Simulation summary

CuSbTe2 [R3m], at 4 GPa | PET-MAD-S 1.6 (machine-learned potential) | cell volume per atom: 24.4 A^3/atom
CdCuAl₄O₈ [F4̄3m], (001) plane strained biaxially by +2% | DFT (LDA) | density of electronic states g(E) within roughly 0.4 eV on either side of the Fermi level: 0.249 states/eV per atom | electron spin polarization in an energy window around EF: -69.13 % | largest local magnetic moment (spin contribution): 0.578 μB
NaHgP [P6₃mc] | BLYP | bulk modulus K: 26 GPa
Pt3Cd3In2 [Pmm2] | MACE-MPA-0 (machine-learned potential) | cell volume per atom: 18.9 A^3/atom